Simulation summary

When Sr2CoFeO6 [I4/mmm] is calculated with r²SCAN+U, the interband contribution to ε2 at 3 eV is 6.3 and the interband contribution to ε2 at 5 eV is 1.1.

When MgAgIn2 intermetallic [I4/mmm] is calculated with DFT (r2SCAN), the interband contribution to ε2 at 3 eV is 6.1 and the interband contribution to ε2 at 5 eV is 1.7.

We ran DFT (r2SCAN) on LiLa2Ni4Si3 (lithium lanthanum nickel silicide) [P-4m2] and found that its interband contribution to ε2 at 0.5 eV is 76, its interband contribution to ε2 at 0.75 eV is 44, its interband contribution to ε2 at 1 eV is 25, its interband contribution to ε2 at 1.25 eV is 20, its interband contribution to ε2 at 1.5 eV is 17 and its interband contribution to ε2 at 2 eV is 16.

When CaNi5In7 intermetallic [Imm2] is calculated with DFT (r2SCAN), the interband contribution to ε2 at 3 eV is 17 and the interband contribution to ε2 at 5 eV is 8.4.

We ran DFT (r2SCAN) on ScGaAl [P63/mmc] and found that its interband contribution to ε2 at 0.5 eV is 22, its interband contribution to ε2 at 0.75 eV is 23, its interband contribution to ε2 at 1 eV is 31, its interband contribution to ε2 at 1.25 eV is 31, its interband contribution to ε2 at 1.5 eV is 27 and its interband contribution to ε2 at 2 eV is 19.

We ran DFT (r2SCAN) on Chevrel-phase Mo6NdS8 and found that its interband contribution to ε2 at 0.5 eV is 6.7, its interband contribution to ε2 at 0.75 eV is 3.0, its interband contribution to ε2 at 1 eV is 2.4, its interband contribution to ε2 at 1.25 eV is 1.6, its interband contribution to ε2 at 1.5 eV is 5.3 and its interband contribution to ε2 at 2 eV is 13.

We ran DFT (r2SCAN) on Fe3Al2Ge [P63/mmc] and found that its interband contribution to ε2 at 3 eV is 18 and its interband contribution to ε2 at 5 eV is 15.

When Cr6RuSi (chromium ruthenium silicide) [Pm-3] is calculated with DFT (r2SCAN), the interband contribution to ε2 at 0.5 eV is 72, the interband contribution to ε2 at 0.75 eV is 68, the interband contribution to ε2 at 1 eV is 59, the interband contribution to ε2 at 1.25 eV is 49, the interband contribution to ε2 at 1.5 eV is 42 and the interband contribution to ε2 at 2 eV is 35.

We ran DFT (r2SCAN) on Ti3V3N (titanium vanadium nitride) [Fd-3m] and found that its interband contribution to ε2 at 0.5 eV is 104, its interband contribution to ε2 at 0.75 eV is 69, its interband contribution to ε2 at 1 eV is 52, its interband contribution to ε2 at 1.25 eV is 30, its interband contribution to ε2 at 1.5 eV is 28 and its interband contribution to ε2 at 2 eV is 32.

When Hf3RuZn2 [P4/mmm] is calculated with DFT (r2SCAN), the interband contribution to ε2 at 3 eV is 13 and the interband contribution to ε2 at 5 eV is 11.

When Sr3HgIn intermetallic [Cmcm] is calculated with DFT (r2SCAN), the interband contribution to ε2 at 3 eV is 4.0 and the interband contribution to ε2 at 5 eV is 3.9.

We ran DFT (r2SCAN) on SrAu2Zn4 intermetallic [P42/mnm] and found that its interband contribution to ε2 at 3 eV is 11 and its interband contribution to ε2 at 5 eV is 3.4.

We ran DFT (r2SCAN) on Ag4Bi3InS8 (silver bismuth indium sulfide) [R-3m] and found that its interband contribution to ε2 at 3 eV is 27 and its interband contribution to ε2 at 5 eV is 6.2.

When NiRh2Zn3 intermetallic [P-3m1] is calculated with DFT (r2SCAN), the interband contribution to ε2 at 3 eV is 10 and the interband contribution to ε2 at 5 eV is 7.1.

We ran DFT (r2SCAN) on DyCd2 intermetallic [P6/mmm] and found that its interband contribution to ε2 at 0.5 eV is 19, its interband contribution to ε2 at 0.75 eV is 18, its interband contribution to ε2 at 1 eV is 20, its interband contribution to ε2 at 1.25 eV is 19, its interband contribution to ε2 at 1.5 eV is 21 and its interband contribution to ε2 at 2 eV is 11.

We ran DFT (r2SCAN) on LaNiAuGe2 (lanthanum nickel gold germanide) [P4/nmm] and found that its interband contribution to ε2 at 0.5 eV is 40, its interband contribution to ε2 at 0.75 eV is 27, its interband contribution to ε2 at 1 eV is 24, its interband contribution to ε2 at 1.25 eV is 21, its interband contribution to ε2 at 1.5 eV is 18 and its interband contribution to ε2 at 2 eV is 15.

We ran DFT (r2SCAN) on Ca3Mg2Au3 [P63/mcm] and found that its interband contribution to ε2 at 3 eV is 3.3 and its interband contribution to ε2 at 5 eV is 4.4.

When HfMn4Al8 [I4/mmm] is calculated with DFT (r2SCAN), the interband contribution to ε2 at 0.5 eV is 79, the interband contribution to ε2 at 0.75 eV is 53, the interband contribution to ε2 at 1 eV is 35, the interband contribution to ε2 at 1.25 eV is 28, the interband contribution to ε2 at 1.5 eV is 22 and the interband contribution to ε2 at 2 eV is 16.

When Ti2MnCoPt2Ga2 [P-4m2] is calculated with DFT (r2SCAN), the interband contribution to ε2 at 0.5 eV is 27, the interband contribution to ε2 at 0.75 eV is 15, the interband contribution to ε2 at 1 eV is 23, the interband contribution to ε2 at 1.25 eV is 21, the interband contribution to ε2 at 1.5 eV is 23 and the interband contribution to ε2 at 2 eV is 19.

We ran DFT (r2SCAN) on Pt4Au2Si7 (platinum gold silicide) [C2/m] and found that its interband contribution to ε2 at 0.5 eV is 41, its interband contribution to ε2 at 0.75 eV is 34, its interband contribution to ε2 at 1 eV is 22, its interband contribution to ε2 at 1.25 eV is 24, its interband contribution to ε2 at 1.5 eV is 26 and its interband contribution to ε2 at 2 eV is 20.

We ran DFT (r2SCAN) on Ni5Ir [Cmmm] and found that its interband contribution to ε2 at 3 eV is 14 and its interband contribution to ε2 at 5 eV is 4.7.

We ran DFT (r2SCAN) on WGa12Al6 intermetallic [R-3] and found that its interband contribution to ε2 at 3 eV is 22 and its interband contribution to ε2 at 5 eV is 5.5.

We ran DFT (r2SCAN) on Ba4Pt [Pm-3m] and found that its interband contribution to ε2 at 3 eV is 4.8 and its interband contribution to ε2 at 5 eV is 2.1.

We ran DFT (r2SCAN) on LuPoRh [F-43m] and found that its interband contribution to ε2 at 3 eV is 14 and its interband contribution to ε2 at 5 eV is 11.